Simulation summary

According to rMS-RPBEl, the (110) surface of Hf2Ti3CN4 [I4mm] (8.7 Å film) has a work function of 2.31 eV.

According to HSEsol, the (100) surface of YCoSb2 [P4/nmm] (8.5 Å film) (remark: doubtful) has a work function of 3.94 eV.

At the r2SCAN+SOC level, orthorhombic La₃Pt₃P₂(010) [Cmcm, no. 63] (11.0 Å film) shows a work function of 3.40 eV.

According to PBEsol, cubic ZrRuNiIn(110) [F4̄3m, no. 216] (9.0 Å film) has a work function of 4.15 eV.

At the LDA level, tetragonal ZrGaSe(100) [P4/nmm, no. 129] (3.7 Å film) shows a work function of 4.78 eV.

At the r2SCAN level, L12 Ag₃In(111) (7.2 Å film) (remark: doubtful) shows a work function of 4.40 eV.

According to LDA, orthorhombic Ti₂MoGe₆(001) [C222, no. 21] (6.7 Å film) has a work function of 4.16 eV.

At the r2SCAN+D4 level, tetragonal Cd₂SeTe(100) [P4/nmm, no. 129] (6.2 Å film) shows a work function of 4.91 eV.

According to r2SCAN, orthorhombic Zr₃NbN₃(001) [Cmcm, no. 63] (11.5 Å film) has a work function of 2.98 eV.

At the PBEsol+SOC level, a (101) thin film of MgSc₄Ag (about 13 Å thick) shows a work function of 3.20 eV.

At the HSEsol level, tetragonal CrMnAl₂(110) [P4mm, no. 99] (6.1 Å film) shows a work function of 4.57 eV.

At the vdW-DF3-opt1 level, hexagonal NbMoRuC(112̄0) [P6̄m2, no. 187] (6.0 Å film) shows a work function of 4.33 eV.

According to PBEsol, the (100) surface of AgCu4 [P4/nmm] (10.8 Å film) has a work function of 4.49 eV.

At the r2SCAN+SOC level, B19 WIr(110) (3.5 Å film) shows a work function of 4.58 eV.

According to r2SCAN, hexagonal Ni₃In₂(101̄1) [P6₃/mmc, no. 194] (8.5 Å film) has a work function of 4.42 eV.

At the MS-PBEl level, the (100) surface of Ti2Pt [I4/mmm] (7.8 Å film) shows a work function of 3.59 eV.

At the r2SCAN level, orthorhombic YAsS(010) [Pnma, no. 62] (5.7 Å film) shows a work function of 4.76 eV.

According to r2SCAN+rVV10, orthorhombic Mg₃PdAu(001) [Cmcm, no. 63] (9.4 Å film) has a work function of 4.18 eV.

According to HSE03, tetragonal LaCr₂P₂(101) [I4/mmm, no. 139] (7.1 Å film) (remark: doubtful) has a work function of 4.11 eV.

According to LDA, orthorhombic V₃W₂Mo₃(010) [Immm, no. 71] (10.9 Å film) has a work function of 4.59 eV.

According to r2SCAN, tetragonal NdSbTe(001) [P4/nmm, no. 129] (9.2 Å film) (remark: doubtful) has a work function of 5.27 eV.

According to r2SCAN, trigonal PdNi₂(101̄0) [P3̄m1, no. 164] (4.5 Å film) has a work function of 4.70 eV.

At the r2SCAN+D3(BJ) level, a sheet of ZrTi2SnSe8 [C2/m] (1 layer) shows a work function of 5.81 eV.

At the OFR2 level, tetragonal LaTiSb₂(101) [P4/nmm, no. 129] (11.9 Å film) shows a work function of 3.99 eV.

At the PBEsol level, the (110) surface of RuPt [P4/nmm] (5.7 Å film) shows a work function of 5.32 eV.

At the r2SCAN+D3(BJ) level, tetragonal tetraberyllium boride(100) [P4/nmm, no. 129] (6.7 Å film) shows a work function of 4.71 eV.

At the r2SCAN level, tetragonal RuIr₂Cu₂Al₄(100) [I4̄m2, no. 119] (6.1 Å film) shows a work function of 4.42 eV.

According to MS1, monoclinic IrTe₅(010) [C2/m, no. 12] (10.2 Å film) has a work function of 4.79 eV.

At the SOGGA level, the (010) surface of Y6AuSe5 [C2/m] (12.1 Å film) shows a work function of 2.80 eV.

According to r2SCAN+D3(BJ), tetragonal Sc₅Ag₄Al(110) [P4/mmm, no. 123] (7.2 Å film) has a work function of 3.69 eV.

According to HISS, a (001) thin film of NbRh (about 11 Å thick, with Zr for the outermost Nb) has a work function of 4.19 eV.

At the PBEsol level, the (100) surface of ReGa3 [P42/mnm] (9.7 Å film) shows a work function of 4.38 eV.